monoclinic WZrPdSe6 in Cm, No. 8
functional: r2SCAN+SOC
remark: doubtful: it includes the strain energy of another functional's geometry
formation energy from the elements: -0.71 eV/atom

cubic IrTi3 in Fm-3m, No. 225, (110) facet, 4.4 Å film
functional: r2SCAN meta-GGA
vacuum work function: 4.13 eV

rhombohedral RuAg in R-3m, No. 166, (11-20) facet, 9.5 Å film
functional: DFT-LDA
vacuum work function: 4.48 eV

monoclinic Al3In3As4Sb2 in Cm, No. 8, lead atom occupying an indium lattice site (Pb_In) (next to 2 As and 2 Sb), 1 in 9
functional: DFT (PBEsol)
theoretical ε(lowest unoccupied) − ε(highest occupied): 0.000 eV

tetragonal Ga4InAu3Ca2 in P-4m2, No. 115
functional: vdW-DF2
theoretical band gap E_g: 0.00 eV

orthorhombic ordered Mg0.5Cd0.5S in Pmc21, No. 26, neutral native cadmium interstitial (Cd_i), 32-atom cell, from the pure elements
functional: DFT (PBEsol)
energy of formation: 2.42 eV

Rh2Ge in Pnma, (100) surface, 10.8 Å film
functional: PET-OMat-S (machine-learned potential)
surface energy σ: 1.73 J/m2

WMo3SSe7 in Pm, Sb substituting for Mo (site 1 of 3), 1 in 12
functional: rVV10
remark: doubtful
energy of substitution: 4.20 eV

monoclinic Al2CuTi3 in P2/m, No. 10, (001) facet, 6.8 Å film
functional: MACE-MPA-0 (machine-learned potential)
surface energy σ: 1.57 J/m2

tetragonal TiTa2C2Si in I4mm, No. 107, neutral vacant tantalum site (Va_Ta) (5-fold site), 30-atom cell, from the pure elements
functional: DFT (PBEsol)
energy of formation: 7.84 eV

Ga4AlSb5 in I-4, neutral Sb vacancy (next to 4 Ga), 30-atom cell
functional: SCAN
theoretical largest energy gap near the Fermi level: 0.313 eV
theoretical ε(lowest unoccupied) − ε(highest occupied): 0.000 eV
expt.: Al0.2Ga0.8Sb (alloy, F-43m): band gap = 0.94 eV (300 K, cast ingot, p-type 8.6e17 to 2.8e18 cm-3, optical)

triclinic Nb2Cu3O8 in P-1, No. 2, chlorine atom occupying an oxygen lattice site (Cl_O) (site 3 of 4), 6.25% Cl
functional: HSE06 hybrid DFT
remark: not the ground state
M_tot per cell: 5 Bohr magnetons
highest spin moment of any atom: 0.747 Bohr magnetons

monoclinic W5V2 in C2/m, No. 12, (001) facet, 6.9 Å film
functional: r2SCAN meta-GGA
vacuum work function: 3.90 eV

tetragonal Al5Ni4Ta in P4/mmm, No. 123, (101) facet, 11.2 Å film
functional: HISS+SOC
remark: doubtful: it includes the strain energy of another functional's geometry
surface energy σ: 2.52 J/m2

cubic IrCr4Mo in F-43m, No. 216, neutral vacant molybdenum site (Va_Mo), 24-atom cell
functional: HLE17
DOS near E_F (about ±0.4 eV): 1.182 states/eV per atom

W2B3 in Imm2
functional: PET-OMAD-S (machine-learned potential)
remark: without LO-TO splitting
ω_max(Γ): 818 cm⁻¹